Computed values

| crystal | symmetry | case | experiment | theory | result |
|---|---|---|---|---|---|
| H8TiN2F6 | P-3m1 | - | - | DD-r2SCANH | computed direct gap E_g,dir 10.35 eV; median photon energy of the optical transitions 18.61 eV |
| C26H18N4Ni | Cmc21 | at 4.5 GPa | - | r²SCAN | computed direct gap E_g,dir 1.255 eV |
| monoclinic AlNbO4 | C2/m | +1.6% uniaxial strain along [010], other dimensions held | - | PBEsol | computed direct gap E_g,dir 3.767 eV |
| Ca2HfSe4 | P21/m | - | - | HSE06 | computed direct gap E_g,dir 2.749 eV; hole effective mass m_h* harmonically averaged over directions 0.885 m₀ |
| C14H12O8S4 | P-1 | +2.4% axial strain in the [100] direction | - | GW (G0W0 from r2SCAN) | computed direct gap E_g,dir 3.009 eV |
| C2N4O4Te3 | C2/c | +3% strain along the [100] axis, no transverse cell relaxation | - | HSEsol | computed direct gap E_g,dir 1.319 eV |
| RbLiPtF6 | P312 | - | - | AM05 | computed direct gap E_g,dir 2.692 eV |
| C6H4ClNO | P21 | +1% biaxial strain in the (100) plane | - | rev-vdW-DF2 | computed direct gap E_g,dir 0.724 eV |
| Cd4GeSiO8 | P2/m | - | - | LDA | computed direct gap E_g,dir 0.834 eV |
| Pb2MgHgS4 | Pmm2 | - | - | TASK | computed direct gap E_g,dir 1.773 eV |
| B2 calcium telluride | - | pressure: 1.5 GPa | - | HSE06 | computed direct gap E_g,dir 0.324 eV |
| 87R-SiC | R3m | +0.75% uniaxial strain along [1-100] | unstrained SiC (3C, F-43m): smallest direct gap 6.0 eV (298 K) | GFN1-xTB (tight binding) | computed direct gap E_g,dir 2.986 eV |